Simulation summary

1. free-standing TiO$_{2}$ in the rutile structure (P42/mnm, (001) slab, thickness = 10 cation layers), 2×2 slab, coverage of 8 HF per 84 Å² on each face: r2SCAN on r2SCAN+rVV10 geometries (remark: not checked against measurements; these methods wrongly put other TiO2 phases below rutile) formation energy from bulk rutile (P42/mnm) and free HF molecules at 0 K -286.8 meV per cation